Task: estimate the r²SCAN result for Sn2AgAu [P21/m].
Answer: mean atomic volume 22.2 Å³ per atom

Q: What does PBEsol give for MgBeGe2P4 [I-4]?
A: The mean atomic volume is 19.5 Å³ per atom.